Within HSE, As on the O site (As$_\text{O}$) in zinc oxide (ZnO) (neutral, 1 unpaired electron) is found to have a distance from As to Zn (the 4th nearest Zn) of 2.39 Å and a stretching force constant between As and Zn (the 4th nearest Zn) of 4.9 eV/Å².